With GGA-PBE, we obtain for K₆Na₃MnBi₄ (space group P6₃/mmc, hexagonal) a maximum spin magnetic moment on a single atom of 3.790 Bohr magnetons.
Calculations on PrSmO₃ (space group P2/m, monoclinic) with HSE06 yield a maximum spin magnetic moment on a single atom of 4.891 Bohr magnetons.
Calculations on V₂TeO₆ (space group P4₂/mnm, tetragonal) with r²SCAN yield a maximum spin magnetic moment on a single atom of 1.730 Bohr magnetons.
Calculations on VAl3O6 (space group R3) (-3% biaxial strain in the (0001) plane) with rSCAN yield a maximum spin magnetic moment on a single atom of 1.826 Bohr magnetons.
Calculations on Y₂Ni₅Cu₅ (space group Pmmm, orthorhombic) with GGA-PBE yield a maximum spin magnetic moment on a single atom of 0.000 Bohr magnetons.
Calculations on KNaMnF₆ (space group P321, trigonal) with r²SCAN yield a maximum spin magnetic moment on a single atom of 2.830 Bohr magnetons.
Calculations on Ba₂OsGaO₆ (space group Fm-3m, cubic) with LDA (remark: not the ground state) yield a maximum spin magnetic moment on a single atom of 1.175 Bohr magnetons.
With HSE06, we obtain for an atomically thin sheet of MnBi₂Te₄ (under an in-plane biaxial strain of +1.6%) a maximum spin magnetic moment on a single atom of 4.444 Bohr magnetons.